When Rh<sub>2</sub>ZnAl<sub>8</sub> intermetallic (space group C2/m) is calculated with r2SCAN, the resistivity times mean free path along worst axis is 27.4 ×10⁻¹⁶ Ω m².
We ran r2SCAN on Ca<sub>3</sub>Pt<sub>2</sub> intermetallic (space group P-3m1) and found that its permittivity at 633 nm (ε1) is -0.98 and its permittivity at 633 nm (ε2) is 6.5.